First-principles data

| Crystal | Space group | System | Method | Result |
|---|---|---|---|---|
| trigonal intermetallic Ni2In3 | P-3m1, No. 164 | In-site Ga (6-fold site), site fraction 1/18 | PBE | lattice parameter along the a axis 4.399 Å; c-axis lattice parameter 5.383 Å; average distance from the dopant site to its 6 nearest neighbors 2.529 Å; relative variation of the volume per atom -1.270 % |
| PtSn4 | C2/c | neutral Pt vacancy, 30-atom cell | r2SCAN | average nearest-neighbor outward relaxation at the defect site -0.090 Å; max. displacement of host atoms 0.121 Å |